First-principles data

Calculations on TiCo in Pm$\bar{3}$m, #221 with DFT (LDA) yield a density of electronic states g(E) within roughly 0.2 eV on either side of the Fermi level of 1.382 states/eV per atom, a mean Fermi velocity ⟨v$_F$⟩ of 3.148 10⁵ m/s and a largest single-site spin moment (m$_{max}$) of 0.000 μB. Calculations on Ge15Si in Pm with AM05 yield a calculated energy gap between occupied and unoccupied states of 0.041 eV. With DFT-PBEsol, we obtain for the (11-20) surface of BaCa2S3 in P-3m1 (6.2 Å film) an electron affinity χ of 2.4 eV. Calculations on Ge2BiSb3Te5Se3 in Cm with DFT-PBEsol (remark: doubtful: the cell and its end members may not have kept one structure) yield an excess enthalpy over a mechanical mixture of Cm Ge$_2$BiSb$_3$Te$_8$ and Cm Ge$_2$BiSb$_3$Se$_8$ of 12.95 meV/atom. Calculations on a (001)-oriented surface of ReSTe in F$\bar{4}$3m, #216 (film thickness 15.3 Å) with DFT-PBE yield a surface formation energy of 0.5 J/m². With DFT (LDA), we obtain for HfTi3N4 in C2/m a density of electronic states g(E) within roughly 0.4 eV on either side of the Fermi level of 0.399 states/eV per atom. With DFT (LDA), we obtain for a neutral Hg vacancy in Li$_2$HgI$_4$ in P$\bar{4}$2m, #111 (28-atom simulation cell) a net spin magnetisation per cell of 2 μB and a largest single-site spin moment (m$_{max}$) of 0.461 μB. With RPBE, we obtain for a Te dopant on a Cl site in TiOHCl in Pmm2, #25 (dopant: Te, 25%) a density of electronic states g(E) within roughly 0.4 eV on either side of the Fermi level of 0.395 states/eV per atom, a DOS spin polarization near E$_F$ of 38.33 %, a net spin magnetisation per cell of 5.143 μB and a largest single-site spin moment (m$_{max}$) of 0.991 μB. With DFT (r2SCAN), we obtain for an As dopant on a S site in CsLi$_3$S$_2$ in P$\bar{3}$m1, #164 (site fraction 1/12) a substitution energy of 3.3 eV. Calculations on a 2D slab of Zr$_2$N$_2$ClBr in R3m, #160 (number of layers: 3) with SevenNet-l3i5+D3(BJ) (machine-learned potential) yield a cleavage energy E$_{cl}$ of 0.3 J/m². With rev-vdW-DF2, we obtain for Pt4SSe7 in Pm a ΔH$_f$ of -0.4 eV/atom. With vdW-DF-cx, we obtain for Li substituting for Cu in CoNiCu in P3m1 (11.1% Li) a density of electronic states g(E) within roughly 0.4 eV on either side of the Fermi level of 1.070 states/eV per atom, a DOS spin polarization near E$_F$ of -61.66 %, a net spin magnetisation per cell of 18.7 μB and a largest single-site spin moment (m$_{max}$) of 1.576 μB. Calculations on In$_6$Te$_2$Se$_3$S in Cm, #8 with PET-OMAD-S+D3(BJ) (machine-learned potential) (remark: without LO-TO splitting) yield a top zone-centre optical mode of 284 cm^-1. With RPBE, we obtain for PtRuPd$_2$Ni$_2$Si$_3$ in Amm2, #38 a density of electronic states g(E) within roughly 0.4 eV on either side of the Fermi level of 0.460 states/eV per atom. With DFT (LDA), we obtain for In2AlGaS6 in R3 a bulk modulus B$_0$ of 94 GPa. Calculations on a neutral N vacancy in Nb$_2$CN in R$\bar{3}$m, #166 (28-atom simulation cell) with DFT-PBEsol yield a mean outward relaxation of the nearest neighbours around the defect of 0.028 angstrom and a largest displacement of a host atom of 0.068 angstrom. With DFT-PBEsol, we obtain for a neutral Cu-on-S antisite (4-fold site) in copper chromium disulfide in R3m, #160 (relative to the pure elements, supercell of 28 atoms) a defect formation enthalpy ΔH$_f$ of 4.0 eV. Calculations on yttrium antimonide in Immm, #71 with r2SCAN+rVV10 yield a density of electronic states g(E) within roughly 0.4 eV on either side of the Fermi level of 0.130 states/eV per atom. With PET-MAD-S 1.6 (machine-learned potential), we obtain for KBa3 in Fm-3m an alloy formation energy referenced to the Im$\bar{3}$m phases of potassium and barium of 109.4 meV/atom. Calculations on the (100) surface of IrTe2 in C2/m (10.0 Å film) with PET-MAD-S 1.6 (machine-learned potential) yield a surface formation energy of 0.5 J/m². Calculations on the (100) surface of RuS2 in Pnnm (6.8 Å film) with DFT-PBEsol yield a mean distance to the closest neighbouring atom of 2.176 angstrom, a height difference between the highest and lowest nuclei in the film of 6.173 angstrom and a smallest interatomic separation of 2.108 angstrom. With DFT (r2SCAN), we obtain for MgSn$_2$SSe$_2$ in P$\bar{3}$m1, #164 a unit cell dimension a of 4.088 angstrom and a cell length c of 10.08 angstrom. With DFT (r2SCAN), we obtain for CaZnC$_2$O$_6$ in R$\bar{3}$, #148 a calculated electronic band gap of 4.8 eV. Calculations on a (11$\bar{2}$0)-oriented surface of CoAuIn$_2$Al$_2$ in R$\bar{3}$m, #166 (film thickness 8.4 Å) with DFT-PBE yield a vacuum work function of 4.2 eV.